Simulation summary

ordered InSe$_{0.75}$S$_{0.25}$ (P2$_1$, monoclinic); GGA-PBEsol; density: 6.092 g cm⁻³; average nearest-neighbor distance: 2.594 Å; length of lattice vector a: 6.034 Å; b lattice parameter: 10.94 Å; c-axis length: 6.040 Å; β (conventional cell): 95.03 deg
In$_4$GaSb$_3$As$_2$ (Cm, monoclinic); GGA-PBEsol; density: 5.641 g cm⁻³; average nearest-neighbor distance: 2.630 Å; length of lattice vector a: 22.96 Å; b lattice parameter: 4.443 Å; c-axis length: 6.257 Å; β (conventional cell): 105.6 deg
InGaSc$_2$O$_6$ (Cm, monoclinic); GGA-PBE; density: 5.028 g cm⁻³; average nearest-neighbor distance: 2.025 Å; length of lattice vector a: 11.69 Å; b lattice parameter: 3.179 Å; c-axis length: 6.823 Å; β (conventional cell): 105.1 deg
ScInGaAlO$_6$ (R3, rhombohedral); GGA-PBEsol; density: 5.520 g cm⁻³; average nearest-neighbor distance: 1.965 Å; length of lattice vector a: 5.169 Å; c-axis length: 13.75 Å; In–neighbour distance averaged over the 6 closest atoms: 2.186 Å; Ga–neighbour distance averaged over the 6 closest atoms: 2.039 Å
In$_9$AlGa$_2$Te$_3$Se$_9$ (P31m, trigonal); PBE+D3(BJ); density: 5.446 g cm⁻³; average nearest-neighbor distance: 2.636 Å; length of lattice vector a: 6.975 Å; c-axis length: 16.60 Å; Ga–neighbour distance averaged over the 4 closest atoms: 2.587 Å; Al–neighbour distance averaged over the 4 closest atoms: 2.539 Å
CsCl-type CrFe; GGA-PBE; density: 7.945 g cm⁻³; average nearest-neighbor distance: 2.446 Å; Cr–neighbour distance averaged over the 8 closest atoms: 2.446 Å; Fe–neighbour distance averaged over the 8 closest atoms: 2.446 Å
ordered GeTe$_{0.5}$Se$_{0.5}$ (Pm, monoclinic); GGA-PBEsol; density: 6.005 g cm⁻³; average nearest-neighbor distance: 2.681 Å; Te–neighbour distance averaged over the 6 closest atoms: 2.913 Å; Se–neighbour distance averaged over the 6 closest atoms: 2.906 Å
ordered Mg$_{0.5}$Zn$_{0.5}$O (P$\bar{4}$m2, tetragonal); GGA-PBEsol; density: 4.273 g cm⁻³; average nearest-neighbor distance: 1.971 Å; Zn–neighbour distance averaged over the 4 closest atoms: 1.978 Å; Mg–neighbour distance averaged over the 4 closest atoms: 1.968 Å
BaSrZrTiO$_6$ (F$\bar{4}$3m, cubic); GGA-PBEsol; density: 5.753 g cm⁻³; average nearest-neighbor distance: 2.157 Å; length of lattice vector a: 8.098 Å; Ba–neighbour distance averaged over the 12 closest atoms: 2.864 Å; Sr–neighbour distance averaged over the 12 closest atoms: 2.864 Å
Y2ScSb3 (Immm); GGA-PBE; density: 5.720 g cm⁻³; average nearest-neighbor distance: 3.019 Å; length of lattice vector a: 4.315 Å; b lattice parameter: 6.123 Å; c-axis length: 12.92 Å; Y–neighbour distance averaged over the 6 closest atoms: 3.079 Å
ZrHfCN (I$\bar{4}$m2, tetragonal); GGA-PBEsol; density: 10.21 g cm⁻³; average nearest-neighbor distance: 2.283 Å; length of lattice vector a: 4.576 Å; c-axis length: 9.190 Å; N–neighbour distance averaged over the 6 closest atoms: 2.297 Å; C–neighbour distance averaged over the 6 closest atoms: 2.286 Å
Ca$_2$Mg$_4$AsN$_3$ (Cm, monoclinic); GGA-PBE; density: 3.077 g cm⁻³; average nearest-neighbor distance: 2.269 Å; length of lattice vector a: 14.50 Å; b lattice parameter: 3.706 Å; c-axis length: 6.623 Å; β (conventional cell): 116.8 deg
Cs$_6$KRbBr$_4$I$_4$ (C2/m, monoclinic); GGA-PBEsol; density: 3.755 g cm⁻³; average nearest-neighbor distance: 3.596 Å; length of lattice vector a: 34.06 Å; b lattice parameter: 5.131 Å; c-axis length: 8.887 Å; β (conventional cell): 94.98 deg
Si3Ge5 (P-43m); GGA-PBEsol; density: 4.293 g cm⁻³; average nearest-neighbor distance: 2.408 Å; length of lattice vector a: 5.572 Å; Si–neighbour distance averaged over the 4 closest atoms: 2.404 Å; Ge–neighbour distance averaged over the 4 closest atoms: 2.419 Å
BeCd$_2$ (C2/c, monoclinic); GGA-PBEsol; density: 7.703 g cm⁻³; average nearest-neighbor distance: 2.553 Å; length of lattice vector a: 7.635 Å; b lattice parameter: 6.390 Å; c-axis length: 5.152 Å; β (conventional cell): 126.7 deg
Si$_4$Ge$_2$CSn (P3m1, trigonal); GGA-PBEsol; density: 4.125 g cm⁻³; average nearest-neighbor distance: 2.285 Å; length of lattice vector a: 3.763 Å; c-axis length: 12.75 Å; Ge–neighbour distance averaged over the 4 closest atoms: 2.422 Å; C–neighbour distance averaged over the 4 closest atoms: 2.214 Å